formula	space group	system	theory	defect formation energy [eV]
hexagonal NbNi7	P-6m2, hexagonal	neutral vacant Ni site (Va_Ni) (site 1 of 3), 24-atom cell, Nb-rich	DFT (PBEsol)	1.8